Computed values

Formula & System & Functional & Remark & A_iso(²⁵Mg) [MHz] & Anisotropic ²⁵Mg hyperfine coupling constant b (A∥ = a + 2b) [MHz] \\
\hline
periclase (MgO) & lithium on the magnesium site, charge +1, spin 1, about Cs symmetry, nucleus: Mg with 6 O at 2.01 to 2.23 Å, 2.23 Å from the atom with the most spin, mean of 2 alike & PBEsol on HSE06 geometries & HSE06, which gave the structure, may spread the hole too far; the isotropic part lacks core polarization & 1.16 & -0.17 \\